DFT results

amorphous mixed oxide of indium, gallium and zinc in the atomic proportions 10:1:1, In atom (bonded to 5 O; 3.65 Å from the defect) at interstitial H (charge -1; as H on metal; nearest metals In at 1.8 Å, Zn at 2.2 Å, In at 2.8 Å, In at 3.2 Å and In at 3.2 Å) | r²SCAN (remark: not checked against measurements; a learned potential made the glass; usually not the lowest form at this charge; includes a lasting rearrangement of the glass; without the cell's charged background, about 0.2 eV higher per unit of positive charge; with the core hole its sign may differ) | initial-state In 1s binding-energy shift (relative to its element's mean in the defect-free film) 0.39 eV | initial-state In 1s binding-energy shift (relative to the same atom without the defect) -0.15 eV
amorphous In2O3, In atom (bonded to 6 O; 3.63 Å from the defect) at interstitial H (charge +1; as a hydroxyl; nearest metals In at 2.4 Å, In at 2.4 Å, In at 2.5 Å, In at 2.7 Å and In at 3.5 Å) | r²SCAN (remark: not checked against measurements; a learned potential made the glass; the structure isn't a minimum in HSE06; without the cell's charged background, about 0.2 eV higher per unit of positive charge; with the core hole its sign may differ) | initial-state In 1s binding-energy shift (relative to its element's mean in the defect-free film) 0.01 eV | initial-state In 1s binding-energy shift (relative to the same atom without the defect) -0.01 eV
amorphous In-Zn oxide (In:Zn = 1:1), In atom (bonded to 6 O; 3.71 Å from the defect) at an O vacancy (charge +2; the missing O was bonded to 2 In and 2 Zn; nearest metals Zn at 2.1 Å, In at 2.3 Å, Zn at 2.5 Å, In at 3.0 Å and In at 3.6 Å) | r²SCAN (remark: not checked against measurements; a learned potential made the glass; includes a lasting rearrangement of the glass; without the cell's charged background, about 0.2 eV higher per unit of positive charge; with the core hole its sign may differ) | initial-state In 1s binding-energy shift (relative to its element's mean in the defect-free film) 0.34 eV | initial-state In 1s binding-energy shift (relative to the same atom without the defect) 0.11 eV
amorphous mixed oxide of indium, gallium and zinc in the atomic proportions 3:2:1, In atom (bonded to 6 O; 3.70 Å from the defect) at an O vacancy holding one H (charge +1; as H on metal; the missing O was bonded to 1 In, 1 Ga and 2 Zn; nearest metals Ga at 1.9 Å, Zn at 2.3 Å, In at 2.5 Å, Zn at 2.6 Å and Ga at 3.2 Å) | r²SCAN (remark: not checked against measurements; a learned potential made the glass; includes a lasting rearrangement of the glass; without the cell's charged background, about 0.2 eV higher per unit of positive charge; with the core hole its sign may differ) | initial-state In 1s binding-energy shift (relative to its element's mean in the defect-free film) -0.04 eV | initial-state In 1s binding-energy shift (relative to the same atom without the defect) 0.00 eV
amorphous mixed oxide of indium, gallium and zinc in the atomic proportions 1:2:1, In atom (neighbours O at 2.11, 2.14, 2.14, 2.14 and 2.34 Å; nearest metal Ga at 3.12 Å), defect-free quenched configuration #6 | r²SCAN (remark: not checked against measurements; a learned potential made the glass) | initial-state In 1s binding-energy shift (relative to its element's mean in the defect-free film) 0.23 eV
amorphous ternary oxide containing indium and zinc in a mole ratio of 2 to 1, In atom (bonded to 6 O; 2.96 Å from the defect) at interstitial H (charge +1; as a hydroxyl; nearest metals Zn at 2.4 Å, In at 2.6 Å, In at 2.8 Å, In at 2.9 Å and In at 3.0 Å) | r²SCAN (remark: not checked against measurements; a learned potential made the glass; the structure isn't a minimum in HSE06; without the cell's charged background, about 0.2 eV higher per unit of positive charge; with the core hole its sign may differ) | initial-state In 1s binding-energy shift (relative to its element's mean in the defect-free film) 0.39 eV | initial-state In 1s binding-energy shift (relative to the same atom without the defect) 0.04 eV
amorphous ternary oxide containing indium and zinc in a mole ratio of 5 to 1, In atom (bonded to 6 O; 3.66 Å from the defect) at interstitial H (charge +1; as a hydroxyl; nearest metals Zn at 2.4 Å, In at 2.6 Å, In at 2.7 Å, In at 3.0 Å and In at 3.1 Å) | r²SCAN (remark: not checked against measurements; a learned potential made the glass; without the cell's charged background, about 0.2 eV higher per unit of positive charge; with the core hole its sign may differ) | initial-state In 1s binding-energy shift (relative to its element's mean in the defect-free film) 0.40 eV | initial-state In 1s binding-energy shift (relative to the same atom without the defect) 0.11 eV
amorphous mixed oxide of indium, gallium and zinc in the atomic proportions 2:1:3, In atom (with a share of the trapped electrons; neighbours O at 2.15, 2.24, 2.32 and 2.34 Å; nearest metal In at 3.35 Å; 1.91 Å from the defect) at an O vacancy (charge 0; the missing O was bonded to 3 In and 1 Zn; nearest metals In at 1.9 Å, Zn at 2.3 Å, In at 2.4 Å, In at 2.5 Å and Zn at 2.8 Å) | r²SCAN (remark: not checked against measurements; a learned potential made the glass; it may ionize in a larger cell; with the core hole its sign may differ) | initial-state In 1s binding-energy shift (relative to its element's mean in the defect-free film) 0.44 eV | initial-state In 1s binding-energy shift (relative to the same atom without the defect) 0.20 eV